Formula	Case	Functional	Remark	Energy of a hydroxyl with two nearby trapped electrons relative to the hydride in charge state -1 [eV]
interstitial H in amorphous SnO2	mean over sites	HSE06 (relaxed in HSE06)	a learned potential made the glass; not checked against measurements; some of its traps are shallow in r2SCAN, and may ionise in a larger cell	-1.30
H interstitial in amorphous In-Mg-Zn-O (In:Mg:Zn = 3:1:2)	site-averaged value	DD-PBE0	a learned potential made the glass; not checked against measurements; some of its traps are shallow in r2SCAN, and may ionise in a larger cell	-0.51